First-principles data

- Pd3V2 in I4/mmm, #139, substitutional Ni on the Pd site (next to 4 Pd and 8 V), 1/15 substitution: HSE (remark: doubtful: it includes the strain energy of another functional's geometry) substitution energy 0.4 eV
- Al3Pt in Pnma, #62, (100) slab, 6.8 Å slab: HSE work function 4.0 eV
- SnAgBaNaSe4 in I-4, #82, (100) slab, 14.8 Å slab: HSE computed band gap 2.1 eV
- Mo3W3TaN7 in Cm, #8, neutral vacant Mo site (site 3 of 3), 42 atoms per supercell: HSE density of states within about 0.4 eV of the Fermi level 0.328 states/eV per atom
- Hf2N in Pnnm, #58, (010) slab, 8.2 Å slab: GGA-PBEsol density of states within about 0.2 eV of the Fermi level 0.899 states/eV per atom
- TiPd2Sn in I4/mmm, (100) surface, 8.5 Å film: HSE density of states within about 0.2 eV of the Fermi level 0.691 states/eV per atom
- Ga2S2Te in I41md, #109, substitutional Bi on the S site, 1/16 substitution: r²SCAN net spin moment of the cell 1 μB, largest spin moment on one atom 0.149 μB
- InPd2Sr in P63/mmc, #194, (11-20) slab, 9.2 Å slab: r²SCAN work function 3.5 eV
- HfSr2Te4 in Pbam, #55: PET-OMAD-S (machine-learned potential) formation energy -1.3 eV/atom
- Mo3Nb2Si10 in Fmmm, #69, (001) slab, 11.4 Å slab: HSE03 computed band gap 0.0 eV
- Ru3Nb5 in P4/mmm, #123, (110) slab, 11.2 Å slab: HSE density of states within about 0.2 eV of the Fermi level 0.639 states/eV per atom
- SnFe3Ta2 in P63/mmc, #194, neutral Ta antisite on the Sn site, 36 atoms per supercell: r²SCAN mean outward shift of the defect site's first shell of neighbours -0.030 Å, largest shift of a host atom 0.043 Å